diamond cubic Si [Fd-3m], interstitial Zn, in its lowest form at each charge by r²SCAN => isotropic principal value of the elastic dipole (positive if it expands the crystal) (charge 0) 5.6 eV
aqueous conversion of [Ce(HO2)3(H2O)4]⁺ (roughly bicapped square antiprismatic, singlet, ligand bound by 3 O and 3 OH, protonated at coordinated O ×3) to [Ce(HO2)3(H2O)3]⁺ (tricapped trigonal prismatic, singlet, ligand bound by 3 O and 3 OH, protonated at coordinated O ×3), balanced by liquid water; ligand, in any protonation state: peroxide by LC-ωPBE-D3(BJ)/SMD//B3LYP-D4 with no outer waters (remark: not checked against measurements) => standard Gibbs energy change at 25 °C -6.6 kJ/mol
a (101) superlattice of rutile TiO2 and HfO2, 1 and 1 cation planes in turn, stress-free, space group Pc, the ideal rutile cell's axes by LDA (remark: the same calculation in PBEsol on the r2SCAN+rVV10 structure missed its lab check) => optical permittivity along a 5.66, optical permittivity along b 5.79, optical permittivity along c 6.52
bare W(110) slab, reaction Ru(tmm)(CO)3 → C7H5O3Ru* + H* (by C-H scission; Ru(tmm)(CO)3 = tricarbonyl(trimethylenemethane)ruthenium) at a full inhibitor layer of ethanol (bound by EtOH → C2H5O* + ½ H2; 6.7 per nm²), in-plane cell area 1.48 nm² by r2SCAN+rVV10 (remark: not checked against measurements; the inhibitors move aside, over an unknown barrier) => reaction energy (from the separated reactants to the adsorbed products) 1.45 eV
amorphous 4:1:1 indium-gallium-zinc oxide, O atom (bonded to 2 In and 1 Ga; 3.07 Å from the defect) at interstitial H (charge -1; as a hydroxyl; nearest metals Ga at 2.4 Å, In at 2.6 Å, In at 2.7 Å, In at 2.8 Å and In at 3.2 Å) by HSE06 on r2SCAN geometries (remark: such values missed their lab check; a learned potential made the glass; metals trap two of the electrons, and in HSE06 such forms are almost never as stable as charge +1; includes a lasting rearrangement of the glass) => quadrupole coupling C_Q of ¹⁷O 5.97 MHz
H3O⁺-assisted cleavage of the Si-O bond in the HSQ model cluster SiH2(OSiH3)-OSiH3 by aqueous HF, 3 more waters included explicitly, 1 mol dm⁻³ etchant with its components already associated, proceeds associatively by ωB97M-V/SMD//B3LYP-D4 (remark: this method missed its lab check; in ωB97M-V/SMD it lies below a neighboring minimum, so is no barrier from that side) => Gibbs energy of the second transition state relative to the separated reactants (2 H transfers, 25 °C) 56.8 kJ/mol
gas-phase reaction AuMe3(SMe2) → AuMe3 + Me2S by a collision-limit estimate on r2SCAN-D4//PBE0-D3(BJ) (remark: not checked against measurements) => log10 of an upper bound on the high-pressure rate constant in s⁻¹ (200 °C) 5.6, log10 of an upper bound on the high-pressure rate constant in s⁻¹ (300 °C) 7.8, log10 of an upper bound on the high-pressure rate constant in s⁻¹ (400 °C) 9.4
H2PO4⁻-promoted Si–O bond hydrolysis of the SiO2 cluster model Si(OH)3-OSi(OH)3 in water, 3 additional explicit H₂O, etchant at 1 mol L⁻¹, alternative pathway (associative) rather than the lowest found by ωB97M-V/C-PCM//B3LYP-D4 (remark: this method missed its lab check) => Gibbs energy barrier at 25 °C (largest rise from the reactants or any minimum reached first) 73.9 kJ/mol
Σ55 (756)[11-2] symmetric tilt grain boundary in fcc Al by LAK + Landauer transport (remark: the same calculation in r2SCAN missed its lab check) => specific resistance 0.332 fΩ m², mean electron reflection probability 31.2 %, Landauer conductance per area 0.9409 ×10¹⁵ S/m²
3C-SiC (F-43m) with Sb on 6.25% of the C sites (3.0×10²¹ cm⁻³), periodic array of neutral dopants, at the undoped r2SCAN lattice, no spin-orbit coupling by LAK on r2SCAN geometries (remark: the same calculation in HSE06 missed its lab check) => calculated change in the band gap on doping (between the host-like band edges) -1.008 eV
Si–Ge bond cleavage in Si(GeH3)(OH)2-GeH3 (SiGe cluster model) by HF with acetic acid in aqueous solution, 3 more waters included explicitly, 1 mol dm⁻³ etchant with its components already associated, proceeds associatively by ωB97M-V/SMD//B3LYP-D4 (remark: this method missed its lab check; ωB97M-V's barriers for Ge and SiGe are far above those from measured etch rates) => Gibbs energy barrier at 25 °C (largest rise from the reactants or any minimum reached first) 52.1 kJ/mol, log10 of the Eyring rate per bond in s⁻¹ (25 °C, 1 mol/L of preassociated etchant) 3.7
Si–Si cleavage in SiH3-SiH3 (Si cluster model, etching species: NH3, solvent: water), 3 additional explicit water molecules, 1 M etchant, direct pathway without adduct formation by ωB97M-V/SMD//B3LYP-D4 (remark: this method missed its lab check) => gas-phase electronic part of the Gibbs energy barrier at 25 °C 115.5 kJ/mol, continuum solvation part of the Gibbs energy barrier at 25 °C -12.5 kJ/mol, zero-point part of the Gibbs energy barrier at 25 °C -7.7 kJ/mol, thermal enthalpy part of the Gibbs energy barrier at 25 °C -2.3 kJ/mol, entropic (-TΔS) part of the Gibbs energy barrier at 25 °C 50.9 kJ/mol
the reaction HF* → F* + H* on Ir(211) precovered with 14.6 F per nm², 1.09 nm² cell by harmonic transition-state theory on RPBE//rev-vdW-DF2 (remark: the layer rearranges into a higher form than its reference, and a lower one may exist; the layer has a lower arrangement that the search missed; only an estimate, as no saddle converged) => log10 of the backward rate constant in s⁻¹ (300 °C, per site at unit coverages) 9.2
surface-hydroxylated m-HfO2(-111) (2.3 OH_t and 2.3 OH_br per nm²), surface O atom (bonded to 2 H and Hf; donating an H bond to O; 0.4 Å above the adsorbate-free surface's top heavy atom) beside reacted HCOOH (split into CHO2 (on Hf) and H (on O)), coverage 0.76 × 10¹⁴ cm⁻² by PBEsol ΔSCF on r2SCAN+rVV10 geometries (remark: its lab check passed, but had no case like this; other products may be lower) => core-level O 1s binding energy (from the vacuum level of the adsorbate-free surface, calibrated to one measured line) 538.36 eV, core-level O 1s binding-energy shift (relative to the substrate's own line) 3.02 eV
bare (111) face of Pt, one impact of a neutral 14.3 eV Xe atom, target at 0 K, bombarded at 45° to the normal, line of incidence 1.69 and 0.41 Å from two Pt atoms in the top surface plane by r2SCAN molecular dynamics (remark: one trajectory, not a mean) => kinetic energy of the atoms that stay (at the run's end, after 308 fs) 2.45 eV, gain in potential energy (at the run's end, after 308 fs) 2.17 eV, energy carried off by the damping that stands for the surrounding solid (at the run's end, after 308 fs) 1.10 eV
gas-phase negative ion formation via e⁻ + BHBr → BBr + H⁻ by B2GP-PLYP-D3(BJ)//ωB97X-D3(BJ) (remark: not checked against measurements) => thermochemical threshold energy at 0 K 2.34 eV